Simulation summary

1. C7H3OClF2 (space group No. 2): r²SCAN+rVV10 electron mass (at 5° from the normal to the ab plane) 3.0 m_e, electron mass (at 17° from the normal to the ac plane) 15 m_e, electron mass (at 4° from a) 26 m_e
2. KP4N7 (space group Pnma): DFT (r2SCAN) electron mass (along c) 0.58 m_e, electron mass (along a) 1.1 m_e, electron mass (along b) 1.2 m_e
3. L-SbOF: r²SCAN+rVV10 electron mass (along b) 0.62 m_e, electron mass (along a) 0.76 m_e, electron mass (along c) 1.7 m_e
4. LiCeSn2Br8 (space group No. 10): r²SCAN+U electron mass (at 5° from c) 41 m_e, electron mass (at 5° from the normal to the bc plane) 44 m_e
5. Sc2H2BrCl3 (space group No. 156): r²SCAN+rVV10 electron mass (in the ab plane) 4.0 m_e, electron mass (along c) 9.0 m_e
6. NaTlPu2Cl8 (space group No. 10): r²SCAN+rVV10 electron mass (along b) 32 m_e
7. SnF3 (space group No. 132): DFT (r2SCAN) electron mass (in the ab plane) 0.52 m_e, electron mass (along c) 0.67 m_e
8. Ce2MgN2Se2 (space group No. 12): DFT (r2SCAN) electron mass (at 20° from [101]) 13 m_e, electron mass (along b) 34 m_e, electron mass (at 11° from [10−1]) 43 m_e